Simulation summary

Q: What does r2SCAN give for NaSnCl3 (space group R3m, no. 160)?
A: The formation energy from the elements is -1.51 eV atom⁻¹.

Task: estimate the r2SCAN result for LiCrTi2O6 (space group I41/amd, no. 141).
Answer: formation energy from the elements -2.92 eV atom⁻¹

Task: estimate the PBEsol result for YCoH4 (space group Cmcm, no. 63).
Answer: formation energy from the elements -0.55 eV atom⁻¹

Q: What does r2SCAN give for ordered P2Se0.5S2.5 (space group C2221, no. 20)?
A: The formation energy from the elements is -0.14 eV atom⁻¹.

Q: What does PBE give for MgBeB2C (space group Pnma, no. 62)?
A: The formation energy from the elements is -0.04 eV atom⁻¹.

Q: What does r2SCAN give for Y2InAs (space group I41/amd, no. 141)?
A: The formation energy from the elements is -0.96 eV atom⁻¹.

Q: What does r2SCAN+rVV10 give for YBi3Se3S3 (space group C2/m, no. 12)?
A: The formation energy from the elements is -0.91 eV atom⁻¹.

Q: What does r2SCAN give for Ac2Cu2O5 (space group Pbam, no. 55)?
A: The formation energy from the elements is -2.39 eV atom⁻¹.

Task: estimate the PBE result for NaBaLuCl6 (space group R3).
Answer: formation energy from the elements -2.28 eV atom⁻¹

Task: estimate the r2SCAN result for ScMn2Ni4Si2 (space group I4/mmm, no. 139).
Answer: formation energy from the elements -0.54 eV atom⁻¹

Task: estimate the r2SCAN+U result for trirutile NiTa2O6.
Answer: formation energy from the elements -2.79 eV atom⁻¹

Task: estimate the r2SCAN+U result for K2CuMnF6 (space group Cmmm).
Answer: formation energy from the elements -2.72 eV atom⁻¹